With LDA, we obtain for the point defect Sb_{Si} (site 1 of 3) in Zr₂Co₁₂Si₇ (P6̄) (1-in-14 replacement) (remark: doubtful: the moment doesn't fit the electron count, so bands are partly filled on this k-mesh) a net spin magnetic moment per cell of 0.676 μ_B and a maximum atom-resolved spin moment of 0.071 μ_B.
Calculations on a (001)-oriented lutetium dodecaboride surface (Fm3̄m) (film 7.4 angstroms in thickness) with HSE06 yield a work function of 5.32 eV. In experiments on LuB12 (phase not stated), the work function is 4.3 eV (compact sample, effective value at 1900 K, thermionic emission).